## orthorhombic GePdPtSi in No. 31
MACE-MPA-0 (machine-learned potential) results
bulk modulus: 143 GPa